{"compound": "Mg3PtPd8", "space_group": "R-3m", "method": "AM05", "remark": "doubtful: it includes the strain energy of another functional's geometry", "E_f [eV/atom]": -0.27}
{"compound": "MoBiF6", "space_group": "R-3", "method": "DFT (PBEsol)", "remark": "doubtful", "hole effective mass (harmonic mean over directions) [m_0]": 3.280}
{"compound": "cubic ordered FeIr2In0.75Ga0.25", "space_group": "Pm-3m, cubic", "system": "on the lattice of Fe4Co8In3Ga", "method": "r2SCAN-L", "net magnetization [μ_B/atom]": 1.04}
{"compound": "monoclinic copper gallium ditelluride", "space_group": "Pm, monoclinic", "method": "DFT-LDA", "remark": "doubtful: it includes the strain energy of another functional's geometry", "E_f [eV/atom]": -0.11, "measured": "CuGaTe2 (I-42d): formation enthalpy -0.4358 eV/atom"}
{"compound": "tetragonal CuO2Sr", "method": "optB88-vdW", "mean atomic volume [A^3/atom]": 13.4}
{"compound": "CuAlF6", "space_group": "P-3", "system": "-2.4% biaxial strain in the (0001) plane", "method": "HSE06 hybrid DFT", "remark": "doubtful", "largest local spin magnetic moment μ_spin [μB]": 1.232}
{"compound": "orthorhombic ordered Sb2SSe0.5Te1.5", "space_group": "Imm2, orthorhombic", "method": "MACE-MPA-0 (machine-learned potential)", "E_f [eV/atom]": 0.01}
{"compound": "monoclinic C5FeO5", "space_group": "C2/c, monoclinic", "system": "+1.2% biaxial strain in the (100) plane", "method": "rVV10", "calculated energy band gap [eV]": 3.37}
{"compound": "caesium silver bismuth chloride double perovskite", "space_group": "Fm-3m, cubic", "system": "-0.75% biaxial strain in the (001) plane", "method": "r2SCAN meta-GGA", "hole effective mass (harmonic mean over directions) [m_0]": 0.420, "elastic strain energy [meV/atom]": 0.789, "average in-plane stress (tensile positive) [GPa]": -0.421}
{"compound": "trigonal S3Sn2Te3V", "space_group": "P3m1, trigonal", "method": "mBEEF", "DOS within ~0.2 eV of EF [states/eV per atom]": 0.457, "spin polarisation of the electronic states near the Fermi level [%]": 38.32, "largest local spin magnetic moment μ_spin [μB]": 1.854}
{"compound": "BaEu4Y4", "space_group": "I4/mmm", "method": "PET-OMat-S (machine-learned potential)", "C44 [GPa]": 18.39, "Poisson's ratio (Voigt–Reuss–Hill average)": 0.262, "longitudinal sound speed in the polycrystalline material [km s⁻¹]": 2.597, "transverse elastic wave velocity in the polycrystal [km s⁻¹]": 1.474, "ΘD (elastic) [K]": 145.0}
{"compound": "tetragonal ordered Zr0.5Ti0.5MnCo", "space_group": "P-4m2, tetragonal", "method": "PBEsol+DMFT", "calculated energy band gap [eV]": 0.00}
{"compound": "orthorhombic PSc5Te4", "space_group": "Immm, orthorhombic", "method": "PET-MAD-S 1.6 (machine-learned potential)", "wavenumber of the lowest-lying optical phonon at the Brillouin zone centre (negative if imaginary) [cm⁻¹]": 49.46}
{"compound": "Mo2Ru3IrCo2", "space_group": "Pmm2", "system": "on the lattice of Ta2Ru3IrCo2", "method": "DFT (PBEsol)", "DOS within ~0.2 eV of EF [states/eV per atom]": 0.834}
{"compound": "trigonal BCuTi", "space_group": "P-3m1, trigonal", "method": "DFT-LDA", "DOS within ~0.2 eV of EF [states/eV per atom]": 0.472}
{"compound": "Hf2NiSi2", "space_group": "C2/m", "system": "-1.2% biaxial strain in the (001) plane", "method": "HSE12s", "calculated energy band gap [eV]": 0.00}
{"compound": "monoclinic Ag2Se3Si", "space_group": "P21/c, monoclinic", "method": "HSE06 hybrid DFT", "E_f [eV/atom]": -0.38}
{"compound": "tetragonal Ga2IrNi2PtTi2", "space_group": "P-4m2, tetragonal", "system": "on the lattice of Ti2IrPtNi2Al2", "method": "HSE06 hybrid DFT", "calculated energy band gap [eV]": 0.00}
{"compound": "hexagonal Cu4LaMg2Sm", "space_group": "P-6m2, hexagonal", "system": "+1% uniaxial strain along [0001]", "method": "DFT (PBEsol)", "spin polarisation of the electronic states near the Fermi level [%]": 65.35, "largest local spin magnetic moment μ_spin [μB]": 5.513, "elastic strain energy [meV/atom]": 0.106, "uniaxial stress (+ tensile, − compressive) [GPa]": 0.182}
{"compound": "γ-CsPbI3", "space_group": "Pnma", "method": "M06-SX", "calculated minimum direct band gap [eV]": 3.536}
{"compound": "WAs2", "space_group": "Pa-3", "method": "OFR2", "mean atomic volume [A^3/atom]": 19.5}
{"compound": "cubic ordered Sr0.25Ca0.75O", "space_group": "Pm-3m, cubic", "method": "DFT (PBEsol)", "calculated minimum direct band gap [eV]": 3.253}
{"compound": "SiHI3", "space_group": "P63", "system": "at 2 GPa", "method": "PET-OMat-S+D3(BJ) (machine-learned potential)", "mean atomic volume [A^3/atom]": 30.1}
{"compound": "orthorhombic AuGe4La2Ni", "space_group": "Amm2, orthorhombic", "method": "DFT (PBEsol)", "mean atomic volume [A^3/atom]": 20.2}
{"compound": "InAlPSb", "space_group": "P3m1", "method": "SCAN+rVV10", "E_f [eV/atom]": -0.21}
{"compound": "PdNi2InSb", "space_group": "P3m1", "system": "+2% biaxial strain in the (0001) plane", "method": "HSE06 hybrid DFT", "mean atomic volume [A^3/atom]": 16.7}
{"compound": "orthorhombic CdGeO8Zn5", "space_group": "Immm, orthorhombic", "system": "on the lattice of Zn5CdSnO8", "method": "DFT (PBEsol)", "median of the energy distribution of optical transitions [eV]": 7.119}
{"compound": "trigonal Ge6Si5Sn", "space_group": "P3m1, trigonal", "method": "PET-OMat-S (machine-learned potential)", "C44 [GPa]": 38.83, "Poisson's ratio (Voigt–Reuss–Hill average)": 0.223, "empirically predicted hardness HV [GPa]": 6.669, "longitudinal sound speed in the polycrystalline material [km s⁻¹]": 5.462, "transverse elastic wave velocity in the polycrystal [km s⁻¹]": 3.260, "ΘD (elastic) [K]": 377.0}
{"compound": "tetragonal BrCl5Cs2Pb", "space_group": "I4mm, tetragonal", "method": "PET-MAD-S 1.6 (machine-learned potential)", "mean atomic volume [A^3/atom]": 33.5}
{"compound": "rhombohedral CsF2I", "space_group": "R-3m, rhombohedral", "method": "WC", "calculated energy band gap [eV]": 2.60}
{"compound": "orthorhombic AgIn2NaSe4", "space_group": "Aem2, orthorhombic", "method": "PET-MAD-S 1.6 (machine-learned potential)", "bulk modulus K [GPa]": 36}
{"compound": "monoclinic Co2FeNiPt4", "space_group": "P2/m, monoclinic", "method": "DFT (PBEsol)", "a [angstrom]": 4.525, "b-axis length [angstrom]": 2.671, "unit-cell parameter c [angstrom]": 8.802, "volumetric mass density [g/cm3]": 16.14, "average nearest-neighbor distance [angstrom]": 2.623, "angle β between the conventional lattice vectors a and c [°]": 101.7}